First-principles data

a free-standing (011) film of 6 cation layers cut from polar orthorhombic (Pca21) ZrO2, polar axis c, with 3 H2O taken up on each face and 1 × (H⁺ taken off on the positive face and H⁺ added on the negative face) per 38 Å² cell by HSE06 on r2SCAN+rVV10 geometries (remark: not checked against measurements; some molecules are loosely bound and turn easily; sensitive to the arrangement of H; the k-mesh can miss a band edge) → electron affinity (EA) on the face with positive polarisation charge 1.20 eV, electron affinity of the negative polar surface 1.93 eV
freestanding (110)-oriented tetragonal HfO2 (P42/nmc) thin film with a thickness of 6 cation layers, orientation given for a 3.6 × 3.6 × 5.2 Å bulk cell, each surface carrying 2 adsorbed NH3 per 26 Å² by one-shot HSE06 on r2SCAN+rVV10 orbitals and geometries (remark: not checked against measurements; it may have no barrier to the lower form; sensitive to the arrangement of H; only metastable; the k-mesh can miss a band edge) → mean electron affinity χ of the two faces, referenced to the bulk conduction band minimum -0.10 eV